First-principles data

## clean TiN(100) surface, reaction Ru(tmm)(CO)3 → Ru(tmm)(CO)2* + CO* (Ru(tmm)(CO)3 = tricarbonyl(trimethylenemethane)ruthenium) at a full inhibitor layer of phenol (bound by phenol → C6H5O* + ½ H2; 5.6 per nm²), at a gas pressure of 10 Pa, in a 1.78 nm² simulation cell
transition-state theory on rev-vdW-DF2//r2SCAN+rVV10 results
remark: not checked against measurements; a surface atom is drawn up, over an unknown barrier; from a constrained structure, not a true saddle; the final products' energy is unknown; with estimated vibrations
log10 of the site-normalised net rate (s⁻¹) at 150 °C, parallel reactions not considered: -70.4
log10 of the site-normalised net rate (s⁻¹) at 250 °C, parallel reactions not considered: -57.4
log10 of the site-normalised net rate (s⁻¹) at 350 °C, parallel reactions not considered: -48.6

## clean (110) facet of W, tricarbonyl(cycloheptatriene)molybdenum adsorbed on a full inhibitor layer of ethanol (bound by EtOH → C2H5O* + ½ H2; 6.7 per nm²), supercell area of 1.48 nm²
r2SCAN+rVV10 results
remark: not checked against measurements
ΔE_ads for the molecularly adsorbed state (negative = stable): -0.63 eV